Calculated properties

We ran r2SCAN on Cd₃Zn₃S₂Te₃Se [Pm, monoclinic] and found that its formation energy per atom is -0.66 eV atom⁻¹.